First-principles data

BaSr3Sn2S8 (No. 5) was studied in r²SCAN, where its hole eff. mass (directional harmonic avg.) equals 0.783 m0, its highest Gamma-point phonon wavenumber of the calculated cell equals 359.9 1/cm and its mixing enthalpy with respect to Ama2 Sr2SnS4 and Ama2 Ba2SnS4 equals 1.640 meV atom⁻¹.
Within PBEsol, CdPb2S3 (Immm) is found to have a hole eff. mass (directional harmonic avg.) of 0.240 m0, a shear modulus (VRH average) of 27.25 GPa, a polycrystalline Young's modulus (Hill) of 71.73 GPa, a Poisson's ratio (Voigt–Reuss–Hill average) of 0.316 and a longitudinal sound speed in the polycrystalline material of 3.732 km s⁻¹.
Within PBEsol, MgCd3HgTe5 (No. 160) is found to have a hole eff. mass (directional harmonic avg.) of 0.104 m0, a shear modulus (VRH average) of 13.58 GPa, a polycrystalline Young's modulus (Hill) of 36.62 GPa, a C11 of 62.77 GPa and a C12 of 31.55 GPa.
Within r²SCAN, Zn5S2SeTe2 (No. 160) is found to have a hole eff. mass (directional harmonic avg.) of 0.312 m0.
Within LDA, Cs4HFBr2 (P2/m) is found to have a hole eff. mass (directional harmonic avg.) of 0.769 m0.
Mg2LiGaS4 (No. 121) was studied in PBEsol, where its hole eff. mass (directional harmonic avg.) equals 0.702 m0, its shear modulus (VRH average) equals 19.20 GPa, its polycrystalline Young's modulus (Hill) equals 51.20 GPa, its C11 equals 66.81 GPa and its C12 equals 39.69 GPa.
Within GLLB-SC, Ba2PtSe (No. 123) (remark: doubtful) is found to have a hole eff. mass (directional harmonic avg.) of 0.412 m0.
Cs4TeHI (I4mm) was studied in r²SCAN, where its hole eff. mass (directional harmonic avg.) equals 1.543 m0.